Calculated properties

| Crystal | Symmetry | System | Functional | Result |
|---|---|---|---|---|
| KCrSeTe | R3m | neutral Cr vacancy, 28-atom cell | PBEsol+DMFT | largest lasting moment of a d shell in the paramagnet 3.315 μB; largest instantaneous moment of a d shell 3.528 μB |
| GdVO₄ (gadolinium vanadate) | No. 141 | (100) surface, film thickness 10.8 Å | PBEsol | ionization potential 7.24 eV |
| CsTiTe₂ | No. 15 | neutral tellurium-on-titanium antisite defect (Te_Ti), 32-atom supercell | r2SCAN | mean outward shift of the defect site's first shell of neighbours 0.277 Å; largest shift of a host atom 0.841 Å |
| Nb13Au3 | Pmmm | neutral C interstitial, 32-atom cell | LDA | density of states within about 0.4 eV of the Fermi level 0.977 states/eV per atom |